DFT results

compound & system & functional & remark & result \\
\hline
beta-gallia & Se at the O position (Se$_{\mathrm{O}}$), charge 0, on the O site with 3 Ga at 1.84 to 1.94 Å, atom: O with 3 Ga at 1.82 to 1.91 Å, 3.2 Å from the defect & r2SCAN ΔSCF & such values missed their lab check & ΔE$_B$(O 1s) relative to the same site in the perfect lattice 0.08 eV; O 1s core-level binding energy shift relative to the average over O sites in the perfect crystal 0.20 eV; initial-state contribution to the O 1s core-level shift relative to the same site in the perfect crystal 0.15 eV; final-state contribution to the O 1s core-level shift relative to the same site in the perfect crystal -0.07 eV \\
amorphous In-Ga oxide (In:Ga = 1:5) & O atom (neighbours Ga at 1.84 Å (which has 5 O), Ga at 1.86 Å (4 O), Ga at 2.06 Å (5 O); 2.51 Å from the defect) at interstitial H (charge -1; as H on metal; nearest metals Ga at 1.6 Å, Ga at 2.6 Å, Ga at 3.1 Å, Ga at 3.2 Å and Ga at 3.3 Å) & LAK ΔSCF on r2SCAN geometries & not checked against measurements; a learned potential made the glass; usually not the lowest form at this charge; without the cell's charged background, about 0.2 eV higher per unit of positive charge & ΔE$_B$(O 1s) with respect to the pristine-film O average -0.15 eV \\
non-crystalline In–Ga–Zn oxide with [In]:[Ga]:[Zn] = 1:1:2 & O atom (of a hydroxyl; neighbours Ga at 1.88 Å (which has 4 O), In at 2.15 Å (4 O); H at 0.966 Å; 0.97 Å from the defect) at interstitial H (charge -1; as a hydroxyl; nearest metals Ga at 2.4 Å, In at 2.6 Å, Zn at 2.9 Å, Ga at 3.1 Å and Ga at 3.3 Å) & LAK ΔSCF on r2SCAN geometries & a learned potential made the glass; metals trap two of the electrons, and in HSE06 such forms are almost never as stable as charge +1; includes a lasting rearrangement of the glass; without the cell's charged background, about 0.2 eV higher per unit of positive charge & ΔE$_B$(O 1s) with respect to the pristine-film O average 1.72 eV \\
diamond (carbon) & Al–O defect pair (Al$_{\mathrm{C}}$–O$_{\mathrm{C}}$), charge +1, atom: O with 3 C at 1.62 Å and 1 Al at 1.75 Å, part of the defect & PBEsol ΔSCF on r2SCAN geometries & such values missed their lab check; less sure, as charge may have moved towards the hole & O 1s BE shift referenced to the O_i defect with charge 0 3.53 eV \\
HfO2/SiO2 on Si(001) & O atom (bonded to 1 Si at 1.61 Å and 1 Hf at 2.01 Å with an angle of 141°; 0.1 Å into the amorphous SiO2 from the SiO2/HfO2 interface nearest the channel's lower face) in a stack & PBEsol ΔSCF on HSE06 geometries & atoms' shifts narrowly missed their lab check; one small model of the interface & O 1s core-level shift (CLS) from the average BE inside the amorphous SiO$_2$ covering the channel's upper face -1.32 eV; initial-state component of the O 1s binding-energy shift, referenced to the average peak position inside the a-SiO$_2$ on the channel's top surface -0.69 eV; final-state (FS) part of the oxygen 1s photoemission shift, measured from the average line inside the amorphous SiO$_2$ atop the channel -0.63 eV \\
adsorbate-free Mo(110) & O atom (bonded to C and Si, and to 2 Mo of the surface) of intact adsorbed Si(OEt)4, surface concentration Γ = 0.89 nm⁻² & PBEsol ΔSCF on r2SCAN+rVV10 geometries & not checked against measurements; partly dissociated, with a bond stretched by over 18% & core-level O 1s binding-energy shift (relative to O bonded to C and Si in gaseous Si(OEt)4, after adding the adsorbate-free surface's work function) -0.77 eV \\
non-crystalline In–Ga–Zn oxide with [In]:[Ga]:[Zn] = 3:1:1 & O atom (neighbours In at 2.11 Å (which has 6 O), In at 2.13 Å (6 O), In at 2.19 Å (6 O), In at 2.37 Å (6 O)), pristine structure from quench run 3 & HSE06 ΔSCF on r2SCAN geometries & not checked against measurements; a learned potential made the glass & ΔE$_B$(O 1s) with respect to the pristine-film O average -0.22 eV \\
clean m-HfO$_2$(-111) & O atom (bonded to C, and to Hf of the surface) of intact adsorbed acetic acid, surface concentration Γ = 0.76 nm⁻² & HSE06 ΔSCF on r2SCAN+rVV10 geometries & not checked against measurements; at best metastable, as a reacted form is lower & O 1s core-electron binding energy shift (ΔCEBE) relative to O bound to C in an isolated AcOH molecule -1.98 eV \\